Within r2SCAN, tetragonal Ag₆SiO₄(SO₄) in I4₁/amd is found to have a density of 6.39 g/cm³, an energy above competing phases of -21 meV/atom and a cohesive energy of 4.05 eV/atom. Within r2SCAN+rVV10, monoclinic Na₂Bi₂HfTi₂O₁₀ in P2₁/c is found to have a density of 6.91 g/cm³, an energy above competing phases of 33 meV/atom and a cohesive energy of 5.69 eV/atom. Within r2SCAN+U, triclinic K₂CoCr₄O₁₄·2H₂O in P1̄ is found to have a density of 2.78 g/cm³ and an energy above competing phases of 2 meV/atom. triclinic LiGeSeS in P1̄ was studied in r2SCAN+D4, where its density equals 3.56 g/cm³ and its energy above competing phases equals 22 meV/atom. Within r2SCAN+rVV10, monoclinic Nb₅V₇O₃₀ in P2 is found to have a density of 4.08 g/cm³, an energy above competing phases of 2 meV/atom and a cohesive energy of 6.36 eV/atom. orthorhombic Cs₂Ir₂PtGe₃ in Cmcm was studied in r2SCAN, where its density equals 8.35 g/cm³, its energy above competing phases equals 54 meV/atom, its cohesive energy equals 4.46 eV/atom and its states at Fermi level equals 0.18 per eV per atom. Within r2SCAN+U, LiSr8Co14RuO32 in Pm is found to have a density of 5.69 g/cm³. hexagonal HgHf₂GeTe₂ in P6₃/mmc was studied in r2SCAN+rVV10, where its density equals 9.28 g/cm³, its energy above competing phases equals 39 meV/atom, its cohesive energy equals 4.56 eV/atom and its states at Fermi level equals 0.21 per eV per atom.